WC gives a (110)-oriented surface of Y3Co2Ni (P4/mmm) (9.4 Å thick film) a magnetic moment of 0.13 Bohr magnetons per atom.
PBEsol gives neutral interstitial Y in Y2RuPt3Ga4 (P-4m2) (periodic cell with 30 atoms) a density of states within about 0.4 eV of the Fermi energy of 0.454 states/eV per atom.